| crystal | symmetry | method | remark | result |
|---|---|---|---|---|
| NbFe2Co8 | C2/m | PBEsol+DMFT | - | calculated bandgap energy 0.0 eV |
| silver dichromate | C2/m | B3LYP | - | calculated minimum direct band gap 2.271 eV |
| W2NiPt | I4/mmm | HSE06 hybrid DFT | doubtful: it includes the strain energy of another functional's geometry | enthalpy of formation 0.0 eV per atom |
| CaLa2MnO6 | R-3 | optPBE-vdW | - | net magnetic moment μ 0.3 μB per atom |